Computed values

## amorphous Ta3N5, reaction Ta-N + HBr → Ta-Br + H-N of one molecule with one Ta-N bond, at one 1.9 Å bond picked for a low transition state, with the attacked Ta bonded to 6 N, and the leaving N to 2 Ta at an angle of 145° to the bond, before the molecule comes
r²SCAN+rVV10 results
remark: a learned potential made the glass
QTAIM charge of the attacked Ta center: 2.60 e
Bader charge q(N) of the leaving atom: -1.31 e